Ce3Ni2O6 in I4/mmm
functional: PBEsol+SOC
remark: doubtful
net magnetic moment μ: 0.14 Bohr magnetons per atom

KCu3O2 in P2
functional: MACE-MPA-0 (machine-learned potential)
remark: without LO-TO splitting
highest phonon wavenumber at q = 0 (without LO–TO splitting): 626 cm-1

CHfSiSn in R3m, No. 160
functional: TM
E_form: 0.46 eV/atom

Nb2TaV2 in Cmcm, No. 63
functional: PBEsol
density ρ: 9.865 g/cm³
mean NN distance: 2.698 Å
length of lattice vector a: 4.439 Å
unit-cell parameter b: 15.92 Å
unit-cell edge length c: 4.464 Å
average distance d_avg from Ta to the 8 nearest atoms: 2.769 Å

Ba3Pb2SnS6 in C2
functional: PBEsol
average high-frequency dielectric constant: 8.482
long-wavelength index of refraction (isotropic average): 2.912

Ir4P4TeS3 in R3
functional: r²SCAN+D3(BJ)-ATM
E_form: -0.78 eV/atom

HgMg3Te4 in Amm2, No. 38, +2% strain applied along the [001] axis
functional: SevenNet-l3i5+D3(BJ) (machine-learned potential)
total energy per atom referenced to zero strain: 0.725 meV/atom
tension-positive uniaxial stress: 0.356 GPa

Cd2I6LiNa in Cm, No. 8
functional: r2SCAN
mean bond length between the Cd site and its 4 nearest neighbours: 2.820 Å

CoNi3 in P4/mmm, No. 123
functional: PBEsol+DMFT
maximum long-time d-shell magnetic moment in the paramagnetic phase: 1.127 μB
max. instantaneous d moment: 1.703 μB
m*/m_band: 2.470

Ag4GaMgZn2 in P4/mmm, No. 123
functional: MACE-MPA-0 (machine-learned potential)
remark: doubtful: it relaxed to a cell whose proportions differ from the given one's by over 8%
B_0: 75 GPa

BaNa2P2 in I4/mmm, No. 139
functional: revTPSS
remark: doubtful: the gap is so narrow that the bands may be crossed or inverted
calculated band gap E_g: 0.08 eV

vacancy-ordered double perovskite Br6Cs2Sn
functional: PBEsol
lowest ω_opt(Γ) (< 0 if imaginary): 30.16 cm-1
birefringence (n_e − n_o): 0.000

CsLaO2 in R-3m, No. 166
functional: PBEsol
B_0: 72 GPa

Zn2BiS in R-3m
functional: LDA
E_form: -0.22 eV/atom

Cd5S2Se2Te in I-4m2, No. 119
functional: r2SCAN
lowest ω_opt(Γ) (< 0 if imaginary): 30.26 cm-1
orientation-averaged phonon thermal conductivity at 300 K: 4.209 W/mK
phonon thermal conductivity perpendicular to the c-axis at 300 K: 4.729 W/mK
κ_l,avg (300 K, no isotope scattering): 4.272 W/mK

HfO7Si2V in C2, No. 5, at p = 3 GPa
functional: HSE06
net magnetic moment μ: 0.27 Bohr magnetons per atom

C3Ge4Sn in P3m1, No. 156
functional: LDA
B_0: 120 GPa

Hg4Se3Te in Cm, No. 8
functional: TPSS
remark: doubtful: it includes the strain energy of another functional's geometry
E_form: -0.15 eV/atom

HfN2Nb in P-3m1, No. 164
functional: SevenNet-0 (machine-learned potential)
E_form: -1.40 eV/atom

FeSnF6 in R-3
functional: r2SCAN
calculated band gap E_g: 0.00 eV

BaSi2 in I4_1/amd, No. 141
functional: PBEsol
intrinsic resistivity at 300 K: 50.4 μΩ·cm

Mg4SSe2Te in C2/m
functional: PBEsol
cell volume per atom: 20.9 Å^3/atom

C2Ge3La2SiW4 in I4mm, No. 107
functional: PBEsol
cell volume per atom: 16.5 Å^3/atom

ReSiTi in P-62m, No. 189
functional: LDA
E_form: -0.78 eV/atom

AsB3P4Sb2 in R3m, No. 160, same cell size and shape as Al2B3P4As
functional: PET-MAD-S 1.6 (machine-learned potential)
remark: without LO-TO splitting
highest phonon wavenumber at q = 0 (without LO–TO splitting): 906 cm-1

Cu2HgSe2SnTe2 in Fmm2, No. 42
functional: r²SCAN+SOC
E_form: -0.25 eV/atom

Ti4GaN2S in P-6m2, on the lattice of Ti4GaC2S
functional: PBEsol
intrinsic resistivity at 300 K: 31.8 μΩ·cm

CaPdGa2Si in I4mm
functional: HSE06
near-Fermi-level density of states (DOS, window half-width ≈ 0.2 eV): 0.203 states/eV per atom

MgPbSSe in C2/m, No. 12
functional: LDA
remark: doubtful: it includes the strain energy of another functional's geometry
E_form: -0.94 eV/atom

Ba3HfO9PbSn in P3m1, No. 156
functional: PBE0+SOC
calculated band gap E_g: 3.75 eV

Cd3Mg3Se5Te in P3m1, No. 156, -0.8% strain applied along the [0001] axis
functional: vdW-DF2
cell volume per atom: 31.0 Å^3/atom

O8TiZr3 in P-43m, No. 215, +1.6% biaxial strain in (001), no Poisson relaxation
functional: PBEsol
total energy per atom referenced to zero strain: 8.752 meV/atom
mean in-plane normal stress in the tension-positive convention: 7.823 GPa